Calculated properties

- N on O's site near the interface of amorphous SiO2 on amorphous InGaZnO4 (model 2), 1.5 Å into the amorphous InGaZnO4 from interface 1: HSE06 (remark: one site in one model; one charge is only metastable; the glass itself may hold the carrier; this method missed its lab check) (0/-1) charge transition level above the VBM of amorphous InGaZnO4 2.78 eV
- oxygen-vacancy–sulfur complex near the interface of an amorphous Al2O3 film on amorphous InGaZnO4, in the amorphous InGaZnO4, 0.2 Å away from interface 1: r2SCAN (remark: one site in one model; the glass itself may hold the carrier; includes a wider rearrangement of the stack; the same calculation in HSE06 missed its lab check) (+4/+2) charge transition level above the VBM of amorphous InGaZnO4 1.27 eV